{"compound": "AgCrSeTe", "space_group": "R3m", "method": "PBEsol", "DOS within ~0.2 eV of EF [states/eV per atom]": 0.436, "mean Fermi velocity ⟨vF⟩ [10⁵ m/s]": 3.681, "electron spin polarization in an energy window around EF [%]": 97.12, "largest local spin magnetic moment μ_spin [μ_B]": 3.093}
{"compound": "Sn2Cu3Ni3", "space_group": "Amm2", "system": "biaxial ε∥ = +1.5%, (001) plane", "method": "optB88-vdW", "DOS within ~0.2 eV of EF [states/eV per atom]": 0.522}
{"compound": "CoIrMn2", "space_group": "C2/m", "system": "under an applied pressure of 7.5 GPa", "method": "AM05", "remark": "not the ground state", "DOS within ~0.2 eV of EF [states/eV per atom]": 1.476, "mean Fermi velocity ⟨vF⟩ [10⁵ m/s]": 2.827, "largest local spin magnetic moment μ_spin [μ_B]": 0.000}
{"compound": "TaW4Mo3", "space_group": "Cmmm", "system": "+2% uniaxial strain along [010], other dimensions held", "method": "PBEsol", "DOS within ~0.2 eV of EF [states/eV per atom]": 0.468, "strain-induced change in total energy [meV per atom]": 8.584, "tension-positive uniaxial stress [GPa]": 8.895}
{"compound": "NbTiN2", "space_group": "P4/mmm", "system": "+0.5% axial strain in the [110] direction", "method": "r²SCAN", "DOS within ~0.2 eV of EF [states/eV per atom]": 0.442, "mean Fermi velocity ⟨vF⟩ [10⁵ m/s]": 8.232}
{"compound": "WNbO4", "space_group": "I-4m2", "system": "+1.5% axial strain in the [100] direction", "method": "LDA", "DOS within ~0.2 eV of EF [states/eV per atom]": 0.232, "strain-induced change in total energy [meV per atom]": 5.454, "tension-positive uniaxial stress [GPa]": 10.78}
{"compound": "PdNiSi2", "space_group": "Pmn21", "system": "+1% uniaxial strain along [001]", "method": "PBE", "remark": "doubtful: the average over energy may be far from the value at the Fermi level itself, and can even change the other way", "DOS within ~0.2 eV of EF [states/eV per atom]": 0.299}
{"compound": "PbSi4CGe4", "space_group": "R3m", "method": "r²SCAN", "DOS within ~0.2 eV of EF [states/eV per atom]": 0.146}